DFT results

CuNb₂Se₆ [C2/m, monoclinic] / r2SCAN+rVV10 / calculated energy band gap of an isolated layer: 0.00 eV